First-principles data

* Ag₂CrCs₂Te₄ [C2/m, No. 12]: HSE06 calculated band gap 0.00 eV
* NbRh8 [I4/mmm], (001) surface, 7.6 Å film: HSE12s calculated band gap 0.00 eV
* Mn₄NbP₂ [P4₂/mnm, No. 136]: HISS calculated band gap 0.00 eV
* Mg₃S₅SeZn₃ [Cm, No. 8], (010) surface, 5.9-Å-thick slab: LDA calculated band gap 2.44 eV
* GaOY₃ [Cmcm, No. 63]: HSEsol+SOC calculated band gap 0.00 eV
* Ir₂LaMg₄ [P4₂/mnm, No. 136], (100) surface, 12.6-Å-thick slab: BEEF-vdW calculated band gap 0.00 eV
* BaCrS2 [P4/nmm], (100) surface, 9.1 Å film: r²SCAN calculated band gap 0.00 eV
* VWAsP [Pmn21]: LDA calculated band gap 0.00 eV
* TiPd, (100) film, about 11 Å thick: HSE06 calculated band gap 0.00 eV
* F₆FeY [Fm-3m, No. 225]: HSE06 calculated band gap 5.35 eV
* Ni₅Pt₄, (100)-cut slab, roughly 8 Å in thickness, corresponding to a {110} face of the cubic parent: HSE06 calculated band gap 0.00 eV
* S₃SeTaW [Cm, No. 8], nanosheet, 3L: HSEsol calculated band gap 0.00 eV
* Ni₄Re [I4/m, No. 87]: HSE06 calculated band gap 0.00 eV
* dibismuth triselenide [R-3c, No. 167], (0001) surface, 9.7-Å-thick slab: MS-PBEl calculated band gap 0.94 eV [expt.: bulk Bi2Se3 (tetradymite, R-3m): band gap = 0.27 eV (298 K)]
* CaLaPd4Ga2 [P-6m2], (11-20) surface, 10.9 Å film: HSE06 calculated band gap 0.00 eV
* AgLiMoO₄ [I-4, No. 82], (100) surface, 5.0-Å-thick slab: r²SCAN+rVV10 calculated band gap 3.28 eV
* FeLiO₃ [Pnna, No. 52], (100) surface, 9.5-Å-thick slab: r²SCAN (remark: not the ground state; doubtful) calculated band gap 0.22 eV
* BaTlSb [P63mc], (10-10) surface, 8.4 Å film: HISS calculated band gap 0.60 eV
* PdPtSc₂ [Fm-3m, No. 225], (110) surface, 11.5-Å-thick slab: HSE06 calculated band gap 0.00 eV
* Ag₂Ge₄HfNb [Imma, No. 74]: r²SCAN-L calculated band gap 0.00 eV
* Cs₃NaS₂ [P-4m2, No. 115]: DD-r²SCANH calculated band gap 3.51 eV
* Hf₂Ru [P4/mmm, No. 123], (110) surface, 4.5-Å-thick slab: HSE06 calculated band gap 0.00 eV
* Al₂Ga₃P₅ [Imm2, No. 44]: PBEsol calculated band gap 1.48 eV
* IrSc₅Zn₄ [P4/mmm, No. 123]: HSE06 calculated band gap 0.00 eV